First-principles data

Calculations on Se substituting for Te (site 7 of 7) in MgHg₆Te₇ (Cm, No. 8) (1 out of 21) with DFT-HSE06 yield a calculated energy gap between occupied and unoccupied states of 0.148 eV. With DFT-PBEsol, we obtain for Ag substituting for Mo (site 1 of 2) in beta-magnesium molybdate (1 out of 4) a calculated energy gap between occupied and unoccupied states of 0.331 eV. With DFT-HSE06, we obtain for Sb substituting for Te (site 1 of 2) in ordered LiInS₀.₅Te₁.₅ (C2, No. 5) (1 out of 12) a calculated energy gap between occupied and unoccupied states of 1.067 eV, a net spin magnetization integrated over the cell of 1 Bohr magnetons and a max. atomic spin moment ms of 0.408 Bohr magnetons. Calculations on Al substituting for Si (next to 2 Ge and 2 Si) in Sn₂Ge₇Si₃ (Cm, No. 8) (16.7% Al-doped) with DFT-r2SCAN yield a calculated energy gap between occupied and unoccupied states of 0.000 eV. Calculations on Be substituting for Sn in rutile SnO2 (P42/mnm) (1 in 16) with DFT-HSE06 yield a calculated energy gap between occupied and unoccupied states of 1.931 eV. With vdW-DF3-opt1, we obtain for a neutral S monovacancy (site 3 of 3) in Pb₄SnS₅ (C2/m, No. 12) (calculated in a cell of 30 atoms) a calculated energy gap between occupied and unoccupied states of 0.145 eV. Calculations on Cl substituting for Se (site 2 of 2) in Cu₂CdSnSSe₃ (Cm, No. 8) (1 out of 12) with HISS yield a calculated energy gap between occupied and unoccupied states of 0.707 eV, a net spin magnetization integrated over the cell of 1 Bohr magnetons and a max. atomic spin moment ms of 0.183 Bohr magnetons. Calculations on a neutral Sb monovacancy in antimony phosphide (SbP) (R3m, No. 160) (calculated in a cell of 32 atoms) with DFT (LDA) yield a calculated energy gap between occupied and unoccupied states of 0.000 eV.